First-principles data

Crystal; Space group; Method; Average DOS within approximately ±0.4 eV of the Fermi level [states/eV per atom]
tetragonal Al2IrPt; P4/mmm; LDA; 0.248